compound & space group & case & method & remark & result \\
\hline
magnesium tin nitride & Pna2_1 & elements: metals & r2SCAN meta-GGA & - & energy of the cheapest swap of two unlike atoms 1.30 eV \\
Ba2Ho(BO3)2Cl & P21/m & - & r²SCAN+rVV10 & - & density-of-states mass of the electrons 1.25 mₑ; density-of-states mass of the holes 3.64 mₑ; electrons' least distance to the next band, among the states near their edge 0.03 eV; electron mass in the lightest direction 0.77 mₑ; electron mass in the heaviest direction 1.42 mₑ; distance from the electrons' edge to the other spin's 0.00 eV \\
Sc3Ni2 & P-1 & (20-1) surface, no spin & r2SCAN meta-GGA & - & surface energy 1.39 J/m2 \\
Ti4ZnIn3 & P4/mmm & - & r2SCAN meta-GGA & - & bulk modulus 103 GPa \\
S4SiZn2 (112) surface & I-4 & - & r2SCAN meta-GGA & about 1.1 eV less on a face of like energy & semilocal ionisation energy 7.05 eV; semilocal electron affinity 3.86 eV \\
V5Ge3 & I4/mcm & (321) surface & r²SCAN+rVV10 & - & work function 4.28 eV \\
IMg16S15 (211) surface & I-43m & - & r2SCAN meta-GGA & - & surface energy 0.66 J/m2 \\
Ba3N2Sb2Sr3 & P6_3/mmc & - & HSE06 hybrid DFT & - & computed least direct gap 1.38 eV \\
intermetallic La12Ni23Rh36Ga & P-6m2 & - & r2SCAN meta-GGA & - & bulk modulus 175 GPa \\
Ge3S4Sr & Pm & - & a fit to the RPA's screening (on r²SCAN's bands) & - & inverse range of the screening 1.25 Å⁻¹ \\
AsNSr2Zn & P2_1/m & - & r²SCAN+rVV10 & - & formation energy -1.02 eV/atom \\
Ge4PTa4 & P1 & no spin & r2SCAN meta-GGA & - & formation energy -0.09 eV/atom \\